Calculated properties

Calculations on Co1 N4 V1 Y2 (P2<sub>1</sub>) with r2SCAN yield a crystal density of 6.19 g/cm^3, an energy relative to competing phases of 95 meV/atom and a cohesive energy of 5.83 eV atom⁻¹.
Calculations on Al5 Au1 Si4 (Pm) with r2SCAN yield a crystal density of 3.85 g/cm^3, an energy relative to competing phases of 185 meV/atom, a cohesive energy of 3.96 eV atom⁻¹ and a D(E<sub>F</sub>) of 0.21 per eV per atom.
Calculations on Mo4 Si1 (P-4m2) with r2SCAN yield a crystal density of 9.21 g/cm^3, an energy relative to competing phases of 34 meV/atom, a cohesive energy of 5.67 eV atom⁻¹ and a D(E<sub>F</sub>) of 0.46 per eV per atom.
Calculations on Fe1 Mg1 Ni1 Se4 Sn1 (P2<sub>1</sub>/m) with r2SCAN+rVV10 yield a crystal density of 5.38 g/cm^3, an energy relative to competing phases of 64 meV/atom, a cohesive energy of 3.85 eV atom⁻¹ and a D(E<sub>F</sub>) of 0.29 per eV per atom.
Calculations on Bi4 Ni1 Sc1 Zn3 (P2<sub>1</sub>/m) with r2SCAN+rVV10 yield a crystal density of 9.11 g/cm^3, an energy relative to competing phases of 98 meV/atom, a cohesive energy of 2.89 eV atom⁻¹ and a D(E<sub>F</sub>) of 0.29 per eV per atom.
With r2SCAN, we obtain for MnFeAl3Si (P42/mnm) (no spin) a crystal density of 4.99 g/cm^3 and a cohesive energy of 4.11 eV atom⁻¹.
Calculations on Te2SO3 (P21) with r2SCAN+rVV10 yield a crystal density of 4.86 g/cm^3, an energy relative to competing phases of 49 meV/atom, a cohesive energy of 3.63 eV atom⁻¹ and a D(E<sub>F</sub>) of 0.12 per eV per atom.
Calculations on NbVN2 (P63/mmc) with PBEsol yield a crystal density of 7.49 g/cm^3, an energy relative to competing phases of 150 meV/atom and a D(E<sub>F</sub>) of 0.55 per eV per atom.
Calculations on Cu2 O3 Pb1 (C2/c) with r2SCAN+U yield a crystal density of 7.76 g/cm^3 and an energy relative to competing phases of 35 meV/atom.
Calculations on Mn2IrO4(O2) (Pm) with r2SCAN+U yield a crystal density of 5.52 g/cm^3, an energy relative to competing phases of 486 meV/atom and a D(E<sub>F</sub>) of 0.13 per eV per atom.
With r2SCAN+rVV10, we obtain for Er2 S5 Ti1 (Pbam) a crystal density of 5.86 g/cm^3, an energy relative to competing phases of 57 meV/atom and a D(E<sub>F</sub>) of 0.02 per eV per atom.
With r2SCAN, we obtain for Ir2 Sc1 (Cmmm) a crystal density of 15.20 g/cm^3, an energy relative to competing phases of 124 meV/atom, a cohesive energy of 6.82 eV atom⁻¹ and a D(E<sub>F</sub>) of 0.83 per eV per atom.
With r2SCAN+rVV10, we obtain for Cd1 Mn3 Se4 (Pmma) a crystal density of 6.02 g/cm^3, an energy relative to competing phases of 42 meV/atom and a cohesive energy of 3.65 eV atom⁻¹.
With r2SCAN, we obtain for Fe9 Ir5 Ni2 (P4/mmm) a crystal density of 12.73 g/cm^3, an energy relative to competing phases of 61 meV/atom, a cohesive energy of 5.54 eV atom⁻¹ and a D(E<sub>F</sub>) of 0.81 per eV per atom.
Calculations on Ru1 S3 Ti1 (P6<sub>3</sub>22) with r2SCAN+rVV10 yield a crystal density of 5.07 g/cm^3, an energy relative to competing phases of 132 meV/atom, a cohesive energy of 5.20 eV atom⁻¹ and a D(E<sub>F</sub>) of 0.46 per eV per atom.
With r2SCAN+rVV10, we obtain for Au2 Si1 Te3 (P-1) (treated as non-magnetic) a crystal density of 8.11 g/cm^3 and a cohesive energy of 3.34 eV atom⁻¹.
With r2SCAN+U, we obtain for Li1 Ni1 O4 Rh1 (Imma) a crystal density of 5.34 g/cm^3, an energy relative to competing phases of 16 meV/atom and a D(E<sub>F</sub>) of 0.22 per eV per atom.
Calculations on Al2 C3 Nb1 (P-3m1) with r2SCAN+rVV10 yield a crystal density of 4.50 g/cm^3, an energy relative to competing phases of 77 meV/atom, a cohesive energy of 6.51 eV atom⁻¹ and a D(E<sub>F</sub>) of 0.13 per eV per atom.
With r2SCAN, we obtain for SiO2 (Pnma) a crystal density of 2.88 g/cm^3, an energy relative to competing phases of 183 meV/atom and a cohesive energy of 6.29 eV atom⁻¹. Measurements on SiO2 (amorphous, fused quartz glass) find a density of 2.2 g/cm³ (293 K). Measurements on SiO2 (α-quartz, P3121) find a cohesive energy of 6.3861 eV per atom (0 K).
Calculations on CrTiO4 (I-4) with r2SCAN+U yield a crystal density of 4.54 g/cm^3 and an energy relative to competing phases of 49 meV/atom.
Calculations on Fe3 Mn4 Sb3 (P-3m1) with r2SCAN+rVV10 yield a crystal density of 7.39 g/cm^3, an energy relative to competing phases of 107 meV/atom, a cohesive energy of 3.74 eV atom⁻¹ and a D(E<sub>F</sub>) of 0.42 per eV per atom.
Calculations on Ba1 Ge1 Ir1 O6 (P312) with r2SCAN yield a crystal density of 6.30 g/cm^3 and a cohesive energy of 5.05 eV atom⁻¹.
Calculations on Ca1 O4 Ti2 (I4<sub>1</sub>22) with r2SCAN yield a crystal density of 4.07 g/cm^3, an energy relative to competing phases of 113 meV/atom and a cohesive energy of 6.41 eV atom⁻¹.
With r2SCAN, we obtain for Mn4 Os5 Tc1 (P4/mmm) a crystal density of 15.53 g/cm^3, a cohesive energy of 6.00 eV atom⁻¹ and a D(E<sub>F</sub>) of 0.85 per eV per atom.
Calculations on Ga2 Mn3 Os3 (P-4m2) with r2SCAN yield a crystal density of 13.38 g/cm^3, a cohesive energy of 5.07 eV atom⁻¹ and a D(E<sub>F</sub>) of 0.51 per eV per atom.
Calculations on As1 Cu1 In1 O5 (P-1) with r2SCAN+rVV10 yield a crystal density of 5.72 g/cm^3, an energy relative to competing phases of 34 meV/atom and a cohesive energy of 4.43 eV atom⁻¹.
With r2SCAN+rVV10, we obtain for GaSn2Sb (I-42d) a crystal density of 5.59 g/cm^3, an energy relative to competing phases of 82 meV/atom, a cohesive energy of 3.21 eV atom⁻¹ and a D(E<sub>F</sub>) of 0.01 per eV per atom.
Calculations on O8 S1 Sc2 Se2 Zr4 (P3m1) with r2SCAN+rVV10 yield a crystal density of 5.32 g/cm^3, an energy relative to competing phases of 67 meV/atom and a cohesive energy of 6.97 eV atom⁻¹.
With r2SCAN, we obtain for sodium orthoniobate (I-43m) a crystal density of 3.89 g/cm^3, an energy relative to competing phases of -102 meV/atom and a cohesive energy of 5.06 eV atom⁻¹. Experimentally, Na3NbO4 (form A, monoclinic, C2/m) has a density of 3.84 g/cm³ (X-ray density, Z = 8, X-ray powder diffraction).
Calculations on Mo1 N4 Si1 Zn2 (R3m) with r2SCAN yield a crystal density of 6.13 g/cm^3, an energy relative to competing phases of 207 meV/atom and a cohesive energy of 4.55 eV atom⁻¹.
With r2SCAN+U, we obtain for vanadium monoxide (C2/m) a crystal density of 5.56 g/cm^3 and an energy relative to competing phases of 30 meV/atom. Experiment gives VO (cubic, defect NaCl type, Fm-3m) a density of 5.76 g/cm³.
With r2SCAN, we obtain for C2 Mn1 Nb2 (P-3m1) a crystal density of 7.17 g/cm^3, an energy relative to competing phases of 357 meV/atom, a cohesive energy of 6.44 eV atom⁻¹ and a D(E<sub>F</sub>) of 0.49 per eV per atom.